At the DFT-r2SCAN level, ReCo2 (No. 227) shows an incompressibility of 295 GPa. At the r2SCAN+U level, CaLaFeMoO6 (Pc) shows an incompressibility of 179 GPa. At the DFT-r2SCAN level, Zr2CoCuSn2 (No. 156) shows an incompressibility of 115 GPa. At the DFT-r2SCAN level, Ni3Ga (No. 221) shows an incompressibility of 203 GPa. At the DFT-r2SCAN level, ZrTa3N6 (P21/m) shows an incompressibility of 295 GPa. At the r2SCAN+rVV10 level, CsLaTe2 (No. 166) shows an incompressibility of 28 GPa. At the DFT-r2SCAN level, ordered BeGeAs1.5P0.5 (No. 5) shows an incompressibility of 80 GPa. At the DFT-r2SCAN level, NaAgCdSe2 (No. 156) shows an incompressibility of 33 GPa. At the DFT-r2SCAN level, ZrNb3C4 (No. 166) shows an incompressibility of 291 GPa. At the DFT-r2SCAN level, CeNiSb (No. 216) shows an incompressibility of 83 GPa. At the DFT-r2SCAN level, Fe3Co7 (No. 123) shows an incompressibility of 204 GPa. According to r2SCAN+U, MnUO4 (No. 74) has an incompressibility of 93 GPa.